Task: estimate the r2SCAN+rVV10 result for one S atom on unsupported pristine single-layer graphene (remark: barely checked against measurements).
Answer: binding energy (at its deepest site, against the free atom, positive if bound) 0.57 eV